Calculated properties

Task: estimate the LAK result for ε-Ag3Sn (space group Pmmn) (-2% biaxial strain in the (001) plane).
Answer: near-Fermi-level density of states (DOS, window half-width ≈ 0.2 eV) 0.266 states/eV per atom

Q: What does optB86b-vdW give for Mg5Zn (space group P-6m2)?
A: The near-Fermi-level density of states (DOS, window half-width ≈ 0.2 eV) is 0.399 states/eV per atom.

Q: What does DFT-LDA give for Sc3WO (space group Pm-3m) (on the lattice of Sc3NbO)?
A: The near-Fermi-level density of states (DOS, window half-width ≈ 0.2 eV) is 0.551 states/eV per atom.

Task: estimate the MS2 result for Zr4C2SbTe (space group P-6m2).
Answer: near-Fermi-level density of states (DOS, window half-width ≈ 0.2 eV) 0.381 states/eV per atom